DFT results

At the DFT (LDA) level, TaSiGe (space group P3112) (-2.4% uniaxial strain along [0001]) shows a density of states within about 0.2 eV of the Fermi level of 0.337 states/eV per atom.
According to rev-vdW-DF2, 6R-tantalum disulphide (-2.4% uniaxial deformation along [1-100], cell otherwise fixed) has a density of states within about 0.2 eV of the Fermi level of 0.556 states/eV per atom, an energy relative to the unstrained cell of 7.220 meV/atom and a uniaxial stress, positive in tension of -4.961 GPa.